DFT results

crystal	symmetry	theory	result
CuFeLa₂C	P4/mmm	r²SCAN + SOC	orbital magnetic moment of iron with spins along c 0.051 μB; Fe orbital moment for magnetization along the a axis 0.033 μB
La3TaPd12	P4/mmm	r²SCAN	mean La Bader volume 18.0 Å³; mean Ta Bader volume 13.4 Å³; mean Pd Bader volume 17.9 Å³
Al₂CuAgTe₄	I-42m	r²SCAN + SOC	energy separation of the spin-split valence bands 0.00 meV; k-linear spin-splitting coefficient of the valence band 0.09 eV Å; conduction-band spin splitting 0.00 meV; linear spin-splitting coefficient of the conduction band 0.19 eV Å
AuRb₄Br₃	Cmmm	r²SCAN+rVV10	heat of formation -1.5 eV atom⁻¹
Co2Ni3Pt4	C2/m	r²SCAN	magnetisation μ_0M 0.80 T; Fermi-level spin polarization -62 %
Be₂LaRbF₈	R-3	r²SCAN	r2SCAN-calculated gap in the absence of spin-orbit effects 6.07 eV
Co4Ga3Sn	R-3m	r²SCAN	average partial charge on cobalt by Bader partitioning -0.32 e; average partial charge on gallium by Bader partitioning 0.32 e; average partial charge on tin by Bader partitioning 0.34 e
YCu2GaSi	I4mm	r²SCAN	EFG V_zz (Ga) 0.66 ×10²¹ V/m²; EFG asymmetry (Ga) 0.00; modulus of the gallium nuclear quadrupole coupling e²Qq/h 2.74 MHz; frequency of the uppermost Ga NQR line 1.37 MHz; EFG V_zz (Si) 2.11 ×10²¹ V/m²; EFG asymmetry (Si) 0.00